DFT results

sinoite (disilicon dinitride oxide), As substituting for Si by DD-RSH-CAM (remark: the carriers may be the host's own; a charge may not be stable; the host's gap may be too wide; this method missed its lab check) -> transition level above valence band (-3/-4) 7.67 eV, transition level below conduction band (-3/-4) 0.44 eV
gas-phase ion-pair formation e⁻ + Hf(NMe2)(OH)2 → Hf(NMe2)(OH)⁺ + OH⁻ + e⁻ by ωB97M-V//ωB97X-D3(BJ) (remark: not checked against measurements) -> thermochemical threshold energy at 0 K 9.87 eV
sublimation Al2(StBu)6(s) → Al2(StBu)6(g), molecular crystal, space group P-1, 1 formula unit per primitive cell, an ordered model of a disordered crystal by rev-vdW-DF2 (remark: this method missed its lab check on differences between like compounds; this functional's sublimation energies depend on the pseudopotentials) -> static sublimation energy (no vibrations) 182.9 kJ/mol, sublimation enthalpy at 298 K (estimated as the static energy minus 2RT) 178.0 kJ/mol, energy to separate the crystal into unrelaxed molecules 195.8 kJ/mol, energy change of a free molecule on relaxing from its shape in the crystal -12.8 kJ/mol
a free-standing (110) film of 6 cation layers cut from tetragonal (P42/nmc) Hf0.5Zr0.5O2, indexed on a 3.6 × 3.6 × 5.2 Å cell, Hf and Zr in alternate planes, with 2 NH3 taken up on each face per 26 Å² cell by PBEsol on r²SCAN+rVV10 geometries (remark: not checked against measurements; it may have no barrier to the lower form; only metastable) -> surface energy (mean of both faces, relative to the crystal and free NH3 at 0 K) 0.8 J/m2, energy relative to the bulk monoclinic (P21/c) phase and free NH3 at 0 K 323.2 meV per cation, energy change from the bare film (per NH3 taken up, negative if favorable) -0.875 eV
gaseous CrBr by PBE0-D3(BJ) -> dipole moment 5.38 D, HOMO energy -6.12 eV, calculated HOMO-LUMO gap 3.36 eV, zero-point energy 1.8 kJ/mol, standard entropy at 298 K 263 J/(mol K), harmonic wavenumber of the strongest infrared band 300 cm-1
clean (010) face of orthorhombic NiSi (Pnma, shortest axis b), Pt atom (in C8H13Pt; bonded to 7 C, and to Si of the surface) of reacted Pt(MeCp)Me3 (split into C8H13Pt (on Si) and CH3 (on Si)), coverage 0.89 per nm² by r²SCAN on r²SCAN+rVV10 geometries (remark: the thin slab distorts; the surface is metastable, as it has a lower form; other products may be lower) -> Bader charge of Pt (ground state) -0.04 e, Bader charge of Pt (with the core hole, counting its charge) 0.05 e, adsorbate's gain of Bader electrons with the core hole (which overstates the charge transfer) 0.65
substitutional S on the O site in freestanding SnO monolayer by rev-vdW-DF2 (remark: a further charge may be stable) -> most stable charge with Fermi level in mid gap 0.00 e
amorphous InGaZnO4 quenched at 3 K/ps, O atom (bonded to 1 In and 3 Ga; 3.57 Å from the defect) at an O vacancy holding two H (charge 0; as two H on metals; the missing O was bonded to 3 In and 1 Zn; nearest metals Zn at 1.9 Å, In at 2.2 Å, In at 2.2 Å, In at 2.3 Å and Ga at 3.1 Å) by r²SCAN (remark: such values missed their lab check; a learned potential made the glass) -> quadrupole coupling C_Q of ¹⁷O -2.92 MHz, field-gradient asymmetry η 0.26
amorphous In-Ga-Zn oxide (In:Ga:Zn = 1:4:1), O atom (bonded to 3 Ga; 2.69 Å from the defect) at an O vacancy holding one H (charge -1; as H on metal; the missing O was bonded to 1 In and 2 Ga; nearest metals Ga at 1.4 Å, In at 1.9 Å, Ga at 2.1 Å, In at 3.4 Å and Ga at 3.5 Å) by r²SCAN (remark: not checked against measurements; a learned potential made the glass; metals trap two of the electrons, and in HSE06 such forms are almost never as stable as charge +1; without the cell's charged background, about 0.2 eV higher per unit of positive charge; with the core hole its sign may differ) -> initial-state O 1s binding-energy shift (relative to its element's mean in the defect-free film) 0.14 eV, initial-state O 1s binding-energy shift (relative to the same atom without the defect) -0.28 eV
alpha-tantalum, complex of substitutional Sn and a single vacancy, in the lowest form on its migration path by RPBE (remark: a rival form or path lies close; the same calculation in PBEsol missed its lab check) -> lowest principal value of the elastic dipole (positive if it expands the crystal) -6.8 eV, middle principal value of the elastic dipole (positive if it expands the crystal) -5.3 eV, highest principal value of the elastic dipole (positive if it expands the crystal) -5.3 eV
Si(100)-(2×1) with one OH and one H on each dimer, all OH on the same side of the dimer row, etch step (*Si)2(*SiH)Si(OH) + HF(g) → (*Si)2(*SiH)SiF + H2O(g) (HF replacing OH), 1.18 nm² cell by r²SCAN+rVV10 -> Si-F distance at the transition state (a bond that the reaction forms) 2.20 Å, O-H distance at the transition state (a bond that the reaction forms) 1.03 Å, F-H distance at the transition state (a bond that the reaction breaks) 1.44 Å, Si-O distance at the transition state (a bond that the reaction breaks) 1.82 Å, lower bound on the transition state's imaginary frequency 339 cm-1
normal Si-O bond near the interface of a-La2O3 on a-SiO2, 2.7 Å into the amorphous SiO2 from interface 1, total charge 0, reaction: Si-O + a free H atom → Si• + H-O by HISS (remark: one path at one site in one model; an end point may not be fully relaxed; may include a change elsewhere in the stack; more than one step, with one saddle converged; the path dips below its end; not checked against measurements) -> reverse barrier 0.28 eV